| Crystal | Symmetry | System | Functional | Remark | Relative contribution of atomic layer 1 from the top to the ballistic conductance [%] | Relative contribution of atomic layer 2 from the top to the ballistic conductance [%] | Relative contribution of atomic layer 3 from the top to the ballistic conductance [%] |
|---|---|---|---|---|---|---|---|
| Ru | #194 | freestanding (10-10) thin film (t = 0.7 nm), 6 atomic layers, both faces Ru-terminated and cut 0.78 Å above the next layer, 300 K, current along [1-210], by projection on atomic spheres | r²SCAN | magnetic here, unlike the bulk, perhaps spuriously; functionals differ widely on its moments | 19.8 | 15.8 | 14.4 |